Simulation summary

compound	space group	functional	net magnetic moment [μB/atom]
ordered TeI<sub>0.75</sub>Cl<sub>0.25</sub>	Pm, no. 6	optB86b-vdW	0.00